First-principles data

Compound  Symmetry  Theory  Formation enthalpy [eV/atom]
trigonal Fr$_3$Sb$_2$Br$_9$  P$\bar{3}$m1, trigonal  r2SCAN+rVV10  -1.33